Simulation summary

Task: estimate the DD-r2SCANH with spin-orbit coupling result for monoclinic RbAl(SeO4)2 (No. 12).
Answer: theoretical band gap 8.38 eV